ordered Cs0.5K0.5GaS2 in I422 | r2SCAN | calculated density: 3.511 g cm⁻³ | average nearest-neighbour interatomic distance: 2.532 Å | unit-cell edge length a: 8.090 Å | unit-cell parameter c: 6.355 Å | average distance d_avg from K to the 10 nearest atoms: 3.416 Å | average distance d_avg from Cs to the 10 nearest atoms: 3.416 Å
I3Rb2Tl in Immm, -0.75% isotropic strain within the (001) plane | HISS+SOC | theoretical minimum direct band gap: 3.789 eV | E(ε) − E(0): 0.353 meV per atom | half-trace of the in-plane stress tensor (compression negative): -0.159 GPa
ordered InP0.25As0.5Sb0.25 in P-42m | SCAN+rVV10 | theoretical E_g: 0.00 eV
SeTe5W3 in Cm | r2SCAN+rVV10 (remark: doubtful) | conduction-band effective mass: 0.62 m_0